r²SCAN+DMFT at 600 K with a fixed double counting run on monoclinic V2Pd3Au (No. 8), double counting: fixed, bands: r2scan, kelvin: 600 finished: magnetic-ion contribution to the states at the poorer edge of the DMFT gap (0 if there is no gap or a wide band sets it) = 0.00 %
PBEsol+DMFT at 600 K with a fixed double counting run on orthorhombic La2Fe4AlSi3 (No. 38), double counting: fixed, bands: pbesol, kelvin: 600 finished: magnetic-ion contribution to the states at the poorer edge of the DMFT gap (0 if there is no gap or a wide band sets it) = 0.00 %